[r2SCAN meta-GGA] Li5Ca7Sn11 (space group #63): real dielectric function ε_1(633 nm) = 7.7, imaginary part of the dielectric constant at a wavelength of 633 nm = 18
[r2SCAN+U] Rb2CrF6 (space group Fm-3m): shear elastic modulus = 6.9 GPa, Young's modulus (Y) = 18.5 GPa, Poisson ratio = 0.35, volumetric mass density = 3.66 g cm⁻³, bulk modulus under hydrostatic loading = 20.7 GPa, universal anisotropy factor A_U = 0.87